DFT results

When ScIn(BO3)2 (R-3) is calculated with r2SCAN, the average frequency weighted by the Sc partial VDOS is 276 cm⁻¹, the average frequency weighted by the In partial VDOS is 169 cm⁻¹, the average frequency weighted by the B partial VDOS is 897 cm⁻¹ and the average frequency weighted by the O partial VDOS is 511 cm⁻¹. When p-type carriers in 1T-platinum disulphide is calculated with r²SCAN + SOC (remark: The undoped crystal's own electrons and holes change the coefficient by 10 μV/K or more up to 10¹⁸ per cm³ at 600 K and up to 10¹⁹ at 900 K, and the second set's often at heavier doping and lower temperature too. Those values, of which some even have their sign reversed, hang on the gap, and on giving electrons and holes the same relaxation time. r2SCAN usually makes a gap too narrow. HSE06 gives these bands a gap of 1.30 eV), the thermopower at 600 K for a doping level of 1e+18 cm⁻³ is 698 μV/K, the thermopower at 600 K for a doping level of 1e+19 cm⁻³ is 518 μV/K, the thermopower at 600 K for a doping level of 1e+20 cm⁻³ is 320 μV/K and the thermopower at 600 K for a doping level of 1e+21 cm⁻³ is 137 μV/K. We ran HSE06 on La₂MgVO₆ (No. 148) and found that its high-frequency dielectric constant is 4.71, its optical refractive index is 2.17, its optical birefringence is 0.040, its below-bandgap Fresnel reflectance is 0.136 and its electronic polarizability αe is 15.7 Å³ per formula unit. When CB electrons in Ga₂Te₃ (gallium sesquitelluride) (No. 44) is calculated with r²SCAN + SOC (remark: The undoped crystal's own electrons and holes change the coefficient by 10 μV/K or more up to 10¹⁸ per cm³ at 600 K and up to 10¹⁹ at 900 K, and the second set's often at heavier doping and lower temperature too. Those values hang on the gap, and on giving electrons and holes the same relaxation time. r2SCAN usually makes a gap too narrow. HSE06 gives these bands a gap of 0.92 eV), the thermopower at 600 K for a doping level of 1e+18 cm⁻³ is -472 μV/K, the thermopower at 600 K for a doping level of 1e+19 cm⁻³ is -398 μV/K, the thermopower at 600 K for a doping level of 1e+20 cm⁻³ is -215 μV/K and the thermopower at 600 K for a doping level of 1e+21 cm⁻³ is -86 μV/K. We ran r2SCAN on La3ONSe2 (C2/m) (at 300 K) and found that its κph ∥ a is 2.2 W/(m K), its κL along b is 3.8 W/(m K) and its phonon thermal conductivity parallel to c is 1.8 W/(m K). When p-type carriers in Al(IO₃)₃ (aluminium iodate) (No. 173) is calculated with HSE06 + SOC (remark: The holes are so heavy that they may hop rather than move in bands, which the calculation assumes), the thermopower at 600 K for a doping level of 1e+18 cm⁻³ is 781 μV/K, the thermopower at 600 K for a doping level of 1e+19 cm⁻³ is 583 μV/K, the thermopower at 600 K for a doping level of 1e+20 cm⁻³ is 384 μV/K and the thermopower at 600 K for a doping level of 1e+21 cm⁻³ is 184 μV/K. When CB electrons in tetragonal perovskite lead(II) titanate is calculated with r²SCAN + SOC, the thermopower at 300 K for a doping level of 1e+18 cm⁻³ is -609 μV/K, the thermopower at 300 K for a doping level of 1e+19 cm⁻³ is -410 μV/K, the thermopower at 300 K for a doping level of 1e+20 cm⁻³ is -213 μV/K and the thermopower at 300 K for a doping level of 1e+21 cm⁻³ is -46 μV/K. When Gd2Zr2O7 (C2/m) (at 300 K) is calculated with r2SCAN, the wavenumber below which vibrational modes carry 50% of the heat current is 47 cm⁻¹ and the wavenumber below which vibrational modes carry 90% of the heat current is 171 cm⁻¹. We ran r²SCAN+rVV10 on Sr3Te2Se (P-3m1) and found that its cv at 298 K is 0.245 J/g·K. We ran r2SCAN on BiFeSe (No. 61) and found that its average frequency weighted by the Bi partial VDOS is 74 cm⁻¹, its average frequency weighted by the Fe partial VDOS is 160 cm⁻¹ and its average frequency weighted by the Se partial VDOS is 135 cm⁻¹. When CuGa₃As₂Te₂ (No. 115) is calculated with r²SCAN+rVV10 and r²SCAN (remark: signs depend on the cell's orientation), the d15 coefficient is -3.6 pC/N and the d31 coefficient is -1.6 pC/N. We ran r2SCAN on Ca₂HfZrO₆ (No. 14) and found that its high-frequency dielectric constant is 4.17, its ε0 − ε∞ is 28.6, its optical refractive index is 2.04, its optical birefringence is 0.018, its below-bandgap Fresnel reflectance is 0.118 and its electronic polarizability αe is 15.7 Å³ per formula unit.